Simulation summary

Nb adatom on free-standing monolayer 2H-WS2 was studied in r2SCAN+rVV10 (remark: the same atoms are lower as another defect; not checked against measurements), where its ΔH_f(q = 0) vs bcc Nb equals 4.68 eV.